Calculated properties

DFT (PBEsol) gives a slab model of the (110) surface of BeSnSb₂ (thickness: approx. 11 Å, indexing: ordered cell, substitution: Bi for outermost Sb) a density of states within about 0.2 eV of the Fermi level of 0.093 states/eV per atom.
r2SCAN meta-GGA gives the (110) surface of ScMnRh2 (Fm-3m) (6.5 Å film) a density of states within about 0.2 eV of the Fermi level of 0.600 states/eV per atom, a spin polarisation near the Fermi level of -13.14 % and a largest spin moment on one atom of 4.268 μB.